Calculated properties

Bi<sub>2</sub>SrBaS<sub>5</sub> in No. 8 (shear strain of +2.4% between the [100] and [010] directions) was studied in DFT-PBEsol, where its lowest optical-branch frequency at the BZ center (negative for an imaginary mode) equals 58.50 1/cm, its average high-frequency dielectric constant equals 9.735 and its long-wavelength refractive index n<sub>∞</sub> averaged over polarisation directions equals 3.120.